| Formula | Symmetry | Theory | Calculated excess of the least direct gap over the band gap by DD-RSH-CAM [eV] |
|---|---|---|---|
| Ga₂MgGeN₄ | P4̄2m | DD-RSH-CAM with spin-orbit coupling | 0.00 |